Simulation summary

Compound	Space group	Case	Theory	Remark	Substitution energy E_sub [eV]
HgTe	P3221	Pt substituting for Hg, 1 in 12	GGA-PBEsol	doubtful: this method may have relaxed the cell to another structure than the given one	0.1
zinc telluride ZnTe	-	substitutional Ta impurity at the Zn site, on 1 of 16 sublattice sites	DFT-LDA	doubtful: it includes the strain energy of another functional's geometry	3.9
HgSnBi2 intermetallic	Fm-3m, no. 225	substitutional Al impurity at the Sn site, on 1 of 8 sublattice sites	PET-OMat-S (machine-learned potential)	-	0.2
KLi2As	Pmmn	Mn substituting for Li, 1 in 32	HSE	doubtful: it includes the strain energy of another functional's geometry	1.2
Ba4SrAu intermetallic	P2_1/m, no. 11	substitutional Pd impurity at the Au site, on 1 of 4 sublattice sites	PET-OMat-S (machine-learned potential)	-	0.3
YNiIn2	Cmcm	Co substituting for Ni, 1 in 8	r²SCAN	-	0.9
InAl4P2As3	Imm2, no. 44	substitutional Sn impurity at the Al site (site 1 of 4), on 1 of 12 sublattice sites	AM05	doubtful: it includes the strain energy of another functional's geometry	1.7
delafossite CuInO2	R-3m	Rh substituting for In, 1 in 7	r2SCAN+rVV10	-	2.2
hafnium zirconium niobium sulfide HfZr3NbS10	P3m1, no. 156	substitutional Se impurity at the S site (site 7 of 10), on 1 of 30 sublattice sites	PET-OMat-S (machine-learned potential)	doubtful: it includes the strain energy of another functional's geometry	0.4
SnAsTe3	-	Al substituting for As in a sheet, 1 in 7	HSE	-	-1.4
RbTlCdSe2	C2/m	Cl substituting for Se (3-fold site), 1 in 12	r2SCAN+D4	doubtful: it includes the strain energy of another functional's geometry	0.0
Pb7S2Te5	P-1	Na substituting for Pb (next to 6 Te), 1 in 14	PET-OMAD-S (machine-learned potential)	-	-0.7
TaW3S4Se4	Cm, no. 8	substitutional Cl impurity at the Se site (site 4 of 4), on 1 of 8 sublattice sites	r2SCAN+D3(BJ)	-	-1.0
cadmium indium gallium oxide CdInGaO4	Cm, no. 8	substitutional H impurity at the O site (next to 2 Cd, 1 Ga and 1 In), on 1 of 16 sublattice sites	r²SCAN	-	3.6
zirconium scandium nitride ZrSc3N4	Pm-3m, no. 221	substitutional C impurity at the N site (next to 6 Sc), on 1 of 16 sublattice sites	revTPSS	doubtful: it includes the strain energy of another functional's geometry	2.7
Ni8In2P	P4/mmm	Se substituting for P, 1 in 4	GGA-PBEsol	-	1.6